Calculated properties

compound, symmetry, theory, formation energy [eV per atom], measured
Y6GaSe4, "Cmcm, No. 63", r²SCAN+rVV10, -1.6, -
LiSrLaTi3O9, "P3m1, No. 156", r²SCAN, -3.3, -
SrCaGa2Sn2, "P63/mmc, No. 194", r²SCAN, -0.6, -
DyNi2B2, "C2/c, No. 15", r²SCAN, -0.6, -
CaMg3In4, P4/mmm, r²SCAN, -0.3, -
Ba2Pd2As, "C2/m, No. 12", r²SCAN+rVV10, -0.8, -
C4H8CdO6, "P21/c, No. 14", r²SCAN+rVV10, -0.9, -
Ba3Si2P4, "C2/c, No. 15", r²SCAN+rVV10, -0.9, -
sulfuric anhydride (SO3), "Ama2, No. 40", r²SCAN+rVV10, -1.1, SO3 (α): formation enthalpy -454.5 kJ/mol (298 K)
CsAg2VO4, "I-42m, No. 121", r²SCAN, -1.6, -
Li2IrSi3, "P63/mmc, No. 194", r²SCAN, -0.5, -
MnNpBr5, "C2/c, No. 15", r²SCAN+U+rVV10, -1.5, -
Y2Pt2Ag, "P4/mbm, No. 127", r²SCAN, -1.0, -
Ti2MnAl, P4/mmm, r²SCAN, -0.3, -
HfCu2Zn4, "I4/mmm, No. 139", r²SCAN, -0.1, -
AcCrOTe2, C2/m, r²SCAN, -1.9, -
CsYPuI6, "P312, No. 149", r²SCAN+U, -1.6, -
Cs3Ag2PuBr9, "P-3m1, No. 164", r²SCAN+rVV10, -1.5, -
SrCuPuO5, "C2/c, No. 15", r²SCAN+U, -2.3, -
Ag2HfTi2S6, "P-31m, No. 162", r²SCAN, -1.2, -
CsLa3F10, "Fm-3m, No. 225", r²SCAN, -4.3, -
MnPd4, "I4/m, No. 87", r²SCAN, -0.3, -
LaScRh2Ga2, "P-3m1, No. 164", r²SCAN, -0.9, -
CaI2·2H2O, "C2/m, No. 12", r²SCAN+rVV10, -1.4, -
SnP2O6, P21/c, r²SCAN+rVV10, -2.2, -
CsK2ScF6, "P21/c, No. 14", r²SCAN, -3.5, -
LaPd2Pt3, "P6/mmm, No. 191", r²SCAN, -0.8, -
V2NiIr9, "P4/mmm, No. 123", r²SCAN, -0.3, -
Cu2MgSe2, "R-3m, No. 166", r²SCAN, -0.6, -
NaLiCr2Se4, "Imma, No. 74", r²SCAN, -1.1, -
MgNbN2, "I41/amd, No. 141", r²SCAN, -1.2, -
ScIrGe, Pnma, r²SCAN, -1.0, -